We ran r2SCAN on HSE06 geometries on Si on Hf's site next to Sn on Hf's site in monoclinic HfO2 (P21/c) (charge +1, spin 1/2, about C1 symmetry, nucleus: Si with 4 O at 1.64 to 1.67 Å, part of the defect, 2.84 Å from the atom with the most spin) and found that its spin density integrated over the atom's Voronoi cell is -0.006 electrons. When the S–vacancy complex (SC–VSi) in 4H-silicon carbide (P6$_3$mc) (4H polytype, charge +1, spin 3/2, on the hexagonal site of Si and the quasi-cubic site of C, about Cs symmetry, nucleus: Si with 4 C at 1.85 to 1.89 Å, 1.85 Å from the atom with the most spin, mean of 2 alike) is calculated with HSE06 (remark: a state with opposed spins is lower; the ground state is unsure), the spin density integrated over the atom's Voronoi cell is 0.012 electrons, the s-projected spin magnetization within the atom's PAW sphere is -0.004 electrons, the atomic p spin population ρ$_p$ (PAW sphere) is -0.008 electrons and the d-orbital spin population in the atom's PAW sphere is 0.012 electrons. We ran HSE06 on the Ga–Cr complex ($\mathrm{Ga_{Si}}$–$\mathrm{Cr_{i}}$) in silicon (Si) (charge 0, spin 5/2, about C3v symmetry, nucleus: Si with 4 Si at 2.32 to 2.35 Å, 4.82 Å from the atom with the most spin, mean of 3 alike) and found that its spin density integrated over the atom's Voronoi cell is 0.013 electrons, its s-projected spin magnetization within the atom's PAW sphere is 0.003 electrons, its atomic p spin population ρ$_p$ (PAW sphere) is 0.001 electrons and its d-orbital spin population in the atom's PAW sphere is 0.002 electrons.